Calculated properties

Within PBEsol ΔSCF on r2SCAN+rVV10 geometries, a C atom (bonded to 2 H and 2 C; C-C 1.52 Å) of intact adsorbed BuPO3H2 on surface of dried amorphous SiO2, with exposed Si atoms under strain and 1.4 free OH per square nanometre (adsorbed at a surface density of 0.69 × 10¹⁴ per cm²) (remark: not checked against measurements; one small patch, and a learned potential made the glass; the surface is metastable, as it has a lower form; at best metastable, as a reacted form is lower) is found to have a core-level C 1s binding-energy shift (relative to C bonded to 2 H and 2 C in gaseous BuPO3H2, 1.52 and 1.52 Å from its heavy neighbours) of 0.41 eV.
Within PBEsol ΔSCF on r2SCAN+rVV10 geometries, a C atom (bonded to 3 H and C; one of 4 alike) of intact adsorbed SiH3(NiPr2) on pristine (0001) facet of α-phase Al2O3 (adsorbed at a surface density of 0.73 × 10¹⁴ per cm²) (remark: not checked against measurements; at best metastable, as a reacted form is lower) is found to have a C 1s CLS vs. the C site with 3 H and one C as bonded neighbors in gas-phase SiH3(NiPr2) of -0.55 eV.
Within RPBE ΔSCF on r2SCAN+rVV10 geometries, a C atom (in C4H10AlO; bonded to 3 H and Al) of reacted AlMe2(OiPr) (split into C4H10AlO (on Mo) and CH3 (on Mo)) on bare Mo(110) (coverage 0.89 per nm²) (remark: not checked against measurements; other products may be lower; the hole is probably overscreened in this small cell; a charge-transfer final state, so the main line may lie higher) is found to have a C 1s binding energy shift relative to C bonded to 3 H and Al in gas-phase dimethylaluminum isopropoxide, after adding the work function of the adsorbate-free surface of -1.33 eV.
A C atom (in C5HF6O2; bonded to O and 2 C; one of 2 alike) of reacted hexafluoroacetylacetone (enol) (split into C5HF6O2 (on In and Zn) and H (on O)) on bare amorphous InGaZnO4 (coverage 0.86 per nm²) was studied in HSE06 ΔSCF on r2SCAN+rVV10 geometries (remark: not checked against measurements; one small patch, and a learned potential made the glass; other products may be lower; less sure, as electrons probably drifted into a level that the hole pulls down), where its relative C 1s binding energy (zero at C bonded to O and 2 C in Hhfac vapour, 1.23, 1.43 and 1.54 Å from the neighbouring heavy atoms) equals -0.84 eV.
Within r2SCAN ΔSCF on r2SCAN+rVV10 geometries, a C atom (bonded to 3 H and C; 1.6 Å above the adsorbate-free surface's top heavy atom) of intact adsorbed ZnEt2 on hydroxyl-covered monoclinic HfO2(-111) with OH densities of 2.3 nm⁻² (terminal) and 2.3 nm⁻² (bridging) (adsorbed at a surface density of 0.76 × 10¹⁴ per cm²) (remark: not checked against measurements) is found to have a core-level C 1s binding-energy shift (relative to C bonded to 3 H and C in gaseous ZnEt2) of -0.88 eV, an initial-state part of the C 1s shift (relative to C bonded to 3 H and C in gaseous ZnEt2) of 0.30 eV and a final-state (screening) part of the C 1s shift (relative to C bonded to 3 H and C in gaseous ZnEt2) of -1.18 eV.
Within r2SCAN ΔSCF on r2SCAN+rVV10 geometries, a C atom (bonded to 3 H and Pt; one of 2 alike) of intact adsorbed Pt(MeCp)Me3 on bare, unpassivated (001) surface of the C54 polymorph of TiSi2 (adsorbed at a surface density of 0.64 × 10¹⁴ per cm²) (remark: not checked against measurements; the thin slab distorts; the surface is metastable, as it has a lower form; partly dissociated, with a bond stretched by over 18%; at best metastable, as a reacted form is lower) is found to have a C 1s XPS chemical shift vs. C bonded to 3 H and Pt in gas-phase (MeCp)PtMe3 (adsorbate-free surface work function added) of -2.34 eV, an initial-state part of the C 1s shift (relative to C bonded to 3 H and Pt in gaseous Pt(MeCp)Me3, after adding the adsorbate-free surface's work function) of -0.13 eV and a final-state (screening) part of the C 1s shift (relative to C bonded to 3 H and Pt in gaseous Pt(MeCp)Me3, after adding the adsorbate-free surface's work function) of -2.21 eV.
Al on Si's site next to C on Si's site in β-Si3N4 (space group P63/m) (charge -1, atom: C with 4 N at 1.45 to 1.58 Å, part of the defect) was studied in r2SCAN ΔSCF (remark: such values missed their lab check), where its C 1s core-level shift with respect to C_Si in the 0 charge state equals -0.67 eV, its initial-state contribution to the C 1s core-level shift relative to substitutional C on the Si site in charge state 0 equals -0.69 eV and its final-state screening term in ΔE_B(C 1s) relative to C_Si(q = 0) equals 0.02 eV.
Within r2SCAN ΔSCF on r2SCAN+rVV10 geometries, a C atom (in C5H13O2Si; bonded to 3 H and C) of the adsorbed product of the step Si-H* + Si(nPr)(OMe)3 → Si-Si(nPr)(OMe)2* + MeOH on silicon (100) surface in the 2×1 reconstruction with one hydrogen atom bonded to each dimer atom (adsorbed at a surface density of 0.85 × 10¹⁴ per cm²) (remark: not checked against measurements; the product may have lower forms) is found to have a core-level C 1s binding-energy shift (relative to C bonded to 3 H and C in gaseous Si(nPr)(OMe)3) of -0.80 eV, an initial-state part of the C 1s shift (relative to C bonded to 3 H and C in gaseous Si(nPr)(OMe)3) of 0.36 eV and a final-state (screening) part of the C 1s shift (relative to C bonded to 3 H and C in gaseous Si(nPr)(OMe)3) of -1.16 eV.
Within RPBE ΔSCF on r2SCAN+rVV10 geometries, a C atom (in C4H4S; bonded to H, C and S, and to Co of the surface) of reacted thiophene (rearranged) on bare Co(0001) surface (adsorbed at a surface density of 1.19 × 10¹⁴ per cm²) (remark: not checked against measurements; other products may be lower) is found to have a core-level C 1s binding-energy shift (relative to C bonded to H, C and S in gaseous thiophene, after adding the adsorbate-free surface's work function) of -1.66 eV.
Within RPBE ΔSCF on r2SCAN+rVV10 geometries, a C atom (bonded to 2 O and C) of intact adsorbed EtCOOH on bare Ru(0001) (coverage 0.99 per nm²) (remark: not checked against measurements) is found to have a C 1s core-level shift vs. C bonded to 2 O and C in gaseous propanoic acid (adsorbate-free surface work function added) of -2.50 eV.
A C atom (in CH3Al; bonded to 3 H and Al) of reacted AlHMe2 (split into CH3Al (on Ir and O), H (on Ir) and CH3 (on O)) on (2×2) phase of fcc-site O on Ir(111) at 1/4 ML coverage (adsorbed at a surface density of 0.98 × 10¹⁴ per cm²) was studied in RPBE ΔSCF on r2SCAN+rVV10 geometries (remark: not checked against measurements; other products may be lower), where its core-level C 1s binding-energy shift (relative to C bonded to 3 H and Al in gaseous AlHMe2, after adding the adsorbate-free surface's work function) equals -1.00 eV.
A C atom (bonded to H, C and N; 4.3 Å above the adsorbate-free surface's top heavy atom) of intact adsorbed imidazole on bare Cu(111) surface (adsorbed at a surface density of 1.14 × 10¹⁴ per cm²) was studied in RPBE ΔSCF on r2SCAN+rVV10 geometries (remark: not checked against measurements; the hole is probably overscreened in this small cell; a charge-transfer final state, so the main line may lie higher), where its core-level C 1s binding-energy shift (relative to C bonded to H, C and N in gaseous imidazole, 1.37 and 1.37 Å from its heavy neighbours, after adding the adsorbate-free surface's work function) equals -0.38 eV.